Calculated properties

Q: What does r²SCAN-L give for K3TlF4 [Pm-3m]?
A: The electron effective mass is 0.71 m₀.

Task: estimate the DFT-r2SCAN result for orthorhombic YInSe3 [Pnma].
Answer: electron effective mass 0.38 m₀

Task: estimate the DFT (LDA) result for hexagonal C6N6O3 [P6_3/m].
Answer: electron effective mass 2.80 m₀

Q: What does DFT-PBEsol give for monoclinic SnBiF5 [C2/c]?
A: The electron effective mass is 0.52 m₀.

Task: estimate the DFT-r2SCAN result for monoclinic As2STeSe [P2/m].
Answer: electron effective mass 0.13 m₀

Task: estimate the DFT-PBEsol result for Rb2TlSbO4 [Imm2].
Answer: electron effective mass 0.73 m₀

Task: estimate the HLE17 result for monoclinic ordered Ba0.5Sr0.25Ca0.25S [P2/m] (remark: doubtful).
Answer: electron effective mass 0.53 m₀

Task: estimate the DFT-PBEsol result for tetragonal InBN2 [P-4m2].
Answer: electron effective mass 0.16 m₀

Task: estimate the rev-vdW-DF2 result for rhombohedral BaSrBiBr [R-3m].
Answer: electron effective mass 0.19 m₀

Task: estimate the MS2 result for cubic LiYPtSi [F-43m].
Answer: electron effective mass 0.49 m₀

Q: What does optB88-vdW give for rhombohedral SnZn3Se4 [R3m]?
A: The electron effective mass is 0.62 m₀.

Task: estimate the DFT-r2SCAN result for monoclinic ordered Mg0.5Zn0.5SnAs2 [Pc].
Answer: electron effective mass 0.06 m₀

Task: estimate the r²SCAN-L result for trigonal ordered Mg0.25Cd0.5Hg0.25Te [P3m1].
Answer: electron effective mass 0.08 m₀

Q: What does rev-vdW-DF2 give for monoclinic Sb2S2Te [C2/m]?
A: The electron effective mass is 0.17 m₀.

Q: What does DFT-PBEsol give for rock-salt CsF [Fm-3m] (+2.25% biaxial strain in the (001) plane, other dimensions held)?
A: The electron effective mass is 0.41 m₀.

Q: What does DFT-r2SCAN give for orthorhombic PbHg2ZnTe4 [Pmm2]?
A: The electron effective mass is 0.17 m₀.

Q: What does DFT (LDA) give for Zn2Ga3InO8 [R-3m]?
A: The electron effective mass is 0.22 m₀.

Task: estimate the DFT-r2SCAN result for trigonal ordered Hg0.25Mg0.75Se0.25Te0.75 [P3m1].
Answer: electron effective mass 0.13 m₀

Q: What does r²SCAN+rVV10 give for monoclinic SrCa5O6 [C2/m] (remark: doubtful)?
A: The electron effective mass is 0.55 m₀.

Task: estimate the PBEsol+D3(BJ)-ATM result for cubic CsK2P [Fm-3m].
Answer: electron effective mass 0.36 m₀

Q: What does DFT-r2SCAN give for monoclinic Cd3Al3Sb2AsSe3 [Cm]?
A: The electron effective mass is 0.12 m₀.

Q: What does DFT-r2SCAN give for Cs6Br5Cl [P-62m]?
A: The electron effective mass is 0.40 m₀.

Task: estimate the AM05 result for monoclinic In2HfBr2I4 [C2/m] (remark: doubtful).
Answer: electron effective mass 1.09 m₀

Task: estimate the r²SCAN+D3(BJ)-ATM result for Mg2ZnCdTi2O8 [Imm2].
Answer: electron effective mass 0.95 m₀

Q: What does DFT-r2SCAN give for orthorhombic ordered YSc0.5In0.5N2 [Cmmm]?
A: The electron effective mass is 0.31 m₀.

Task: estimate the DFT-r2SCAN result for tetragonal Ag2CdGeSe4 [I-4].
Answer: electron effective mass 0.08 m₀

Task: estimate the DFT-r2SCAN result for monoclinic K2Cd2SSe2 [C2/m].
Answer: electron effective mass 0.24 m₀

Q: What does BEEF-vdW give for orthorhombic LaAuSe2 [Pnnm]?
A: The electron effective mass is 0.61 m₀.

Q: What does DFT-r2SCAN give for rhombohedral K2BaMoWO8 [R3m] (remark: doubtful)?
A: The electron effective mass is 5.13 m₀.

Q: What does LMBJ give for tetragonal Fr2AsOCl5 [I4mm]?
A: The electron effective mass is 1.56 m₀.

Q: What does mTASK give for rhombohedral LiIn2NbO6 [R3]?
A: The electron effective mass is 1.66 m₀.

Task: estimate the HLE17 result for trigonal SrCdSbH [P3m1].
Answer: electron effective mass 0.19 m₀